{"formula": "LuBr2I", "sg": "Cmcm", "xc": "GGA-PBEsol", "electron effective mass m* [mₑ]": 0.68}
{"formula": "Rb2CdCl2Br2", "sg": "I4/mmm", "xc": "HSE06 hybrid DFT", "V/N [Å^3/atom]": 34.1}